Simulation summary

monoclinic Al(SeH)Se [Pm, no. 6] was studied in HSE06 with spin-orbit coupling, where its HSE06 single-axis weight of the spin polarisation at the bottom of the conduction band equals 96 %, its conduction-band-edge spin splitting calculated with HSE06 equals 18 meV, its bandgap calculated using HSE06 with SOC equals 3.80 eV, its proportion of spin along one axis at the top of the valence band (HSE06 functional) equals 100 %, its VBM spin splitting (HSE06) equals 67 meV and its Rashba parameter at the conduction band minimum (HSE06) equals 0.18 eV Å.